amorphous SiO₂ with 4.1 OH/nm², band of the bend of OH bonded to Hf and Si (the higher in wavenumber of 2 such; one mode per cell) at the reacting site before the step (O)2HfCl2* + H2O → (O)2HfCl(OH)* + HCl (earlier: HfCl4 binds at O-H and loses Cl as HCl, then the grafted group loses Cl as HCl to another O-H), in-plane cell area of 1.5 nm²
functional: HSE06-D3(BJ)
remark: not checked against measurements; one small patch, and a learned potential made the glass
out-of-plane IR intensity per cell: 63 km/mol